SrSiH6 in No. 166, temperature: 300, doping: 19 / r2SCAN / electron inertial (conductivity) effective mass at 300 K for n = 10¹⁹ cm⁻³ 0.35 m_e / Nv*K* (n-type, 10¹⁹ cm⁻³, 300 K) 1.1 / peak thermoelectric power factor (PF) for electrons along the most favorable axis at 300 K with a constant relaxation time of 10 fs 3.2 μW/(cm K²) / transport effective mass at a hole density of 10¹⁹ cm⁻³ and 300 K 1.44 m_e / Nv*K* (p-type, 10¹⁹ cm⁻³, 300 K) 9.9 / doping-optimized p-type power factor along the most favorable axis at 300 K for a 10 fs scattering time 75.5 μW/(cm K²)
defect chalcopyrite ZnGa2S4 in No. 82, temperature: 300, doping: 19 / r2SCAN / electron inertial (conductivity) effective mass at 300 K for n = 10¹⁹ cm⁻³ 0.27 m_e / Nv*K* (n-type, 10¹⁹ cm⁻³, 300 K) 0.9 / peak thermoelectric power factor (PF) for electrons along the most favorable axis at 300 K with a constant relaxation time of 10 fs 2.1 μW/(cm K²) / transport effective mass at a hole density of 10¹⁹ cm⁻³ and 300 K 1.09 m_e / Nv*K* (p-type, 10¹⁹ cm⁻³, 300 K) 6.3 / doping-optimized p-type power factor along the most favorable axis at 300 K for a 10 fs scattering time 28.1 μW/(cm K²)